SiO2(101) (α-cristobalite, 4.9 single silanols/nm²), band of the O-H stretch of weakly hydrogen-bonded OH bonded to Si (the lower in wavenumber of 2 such; one mode per cell) at the reacting site after the step O-H* + HfCp2Me2 → O-Hf(C5H5)2Me* + CH4, computational cell 1.6 nm² in area; rev-vdW-DF2 (remark: the product may have lower forms); average length of the stretching bonds 0.980 Å
baddeleyite-type hafnium oxide, W–Sc defect pair (W_Hf–Sc_Hf), charge 0, spin 1/2, about C1 symmetry, nucleus: Hf with 7 O at 2.04 to 2.29 Å, 3.39 Å from the atom with the most spin; PBEsol on HSE06 geometries (remark: hardly checked against measurements for such a metal; the isotropic part lacks core polarization); Hf-177 isotropic HFCC 6.11 MHz; dipolar ¹⁷⁷Hf hyperfine coupling constant T (A∥ = a_iso + 2T) 0.90 MHz